restructured amorphous Si$_3$N$_4$ with fluorine and NH, one impact of a neutral 50 eV Ar atom, incident at 55° from the normal, on a line that passes 0.90 Å from H 0.7 Å above the top and 0.89 Å from N at the top, slab at 0 K, depths below the host's highest atom, negative above it; r2SCAN molecular dynamics (remark: one trajectory, not a mean; a learned potential made the glass); E$_{kin}$,proj(t = 0.8 fs) 50.04 eV; E$_{kin}$,proj(t = 5 fs) 50.02 eV; E$_{kin}$,proj(t = 9.2 fs) 49.85 eV; E$_{kin}$,proj(t = 13.4 fs) 48.61 eV; E$_{kin}$,proj(t = 17.7 fs) 42.38 eV; E$_{kin}$,proj(t = 21.9 fs) 30.42 eV
fluorinated monoclinic HfO2(-111), with 18.3 F per nm², one impact of a neutral 50 eV Ne atom, incident along the normal, on a line that passes 1.14 Å from F 1.0 Å above the top and 1.30 Å from Hf 0.5 Å below the top, slab at 0 K, depths below the host's highest atom, negative above it; r2SCAN molecular dynamics (remark: one trajectory, not a mean); E$_{kin}$,proj(t = 20.3 fs) 29.42 eV; E$_{kin}$,proj(t = 24.2 fs) 27.00 eV; E$_{kin}$,proj(t = 27.7 fs) 15.08 eV; E$_{kin}$,proj(t = 57.9 fs) 0.60 eV; E$_{kin}$,proj(t = 155.1 fs) 2.69 eV; E$_{kin}$,proj(t = 286.7 fs) 0.34 eV